Calculated properties

formula & space group & system & functional & remark & calculated band-gap energy [eV] & experimental value \\
\hline
trigonal Hf$_{2}$S$_{5}$TaTe & P3m1 & - & rMS-RPBEl & - & 0.00 & - \\
tetragonal Al$_{2}$CrMnPt$_{4}$ & P4/mmm & - & OFR2 & not the ground state & 0.00 & - \\
orthorhombic Nb$_{11}$W & Immm & under 20 GPa & HSE & - & 0.00 & - \\
monoclinic AlCu$_{4}$InS$_{6}$ & Cm & ε_[001] = -2%, uniaxial & HSE & - & 0.00 & - \\
monoclinic CHf$_{4}$N$_{3}$ & C2/c & - & GGA-PBEsol & - & 0.00 & - \\
Mg2SnZn2Te5 & I-4m2 & - & HSE & - & 1.30 & - \\
NbCoSe2 & P-4m2 & +2.4% biaxial strain in the (001) plane & rVV10+SOC & - & 0.00 & - \\
monoclinic S$_{2}$Sb & C2/m & biaxial ε$_{∥}$ = +3%, (001) plane & evGW0@r2SCAN & - & 1.45 & - \\
cubic GdInNi$_{4}$ & F$\bar{4}$3m & - & HSE & doubtful & 0.00 & - \\
MnP-type NiSi & Pnma & +3.6% [001]/[100] shear strain & LAK & - & 0.00 & unstrained NiSi (Pnma): band gap 0 eV (metallic, no gap) \\
orthorhombic LiS$_{3}$Ta & Pnma & - & CAM-B3LYP & - & 4.09 & - \\
monoclinic Hf$_{2}$S$_{8}$SnZr & P2 & - & evGW0@PBEsol & - & 1.14 & - \\
B6O & R-3m & - & r2SCAN-L & - & 2.06 & - \\
monoclinic Ge$_{3}$Nb$_{2}$Si$_{3}$Ti & C2 & - & r2SCAN+SOC & - & 0.00 & - \\
hexagonal BaRh$_{3}$Sn$_{2}$ & P6/mmm & biaxial ε$_{∥}$ = -2%, (11$\bar{2}$0) plane & HSE & - & 0.00 & - \\
Sr3WSe6 & C2/m & - & LAK & - & 0.32 & - \\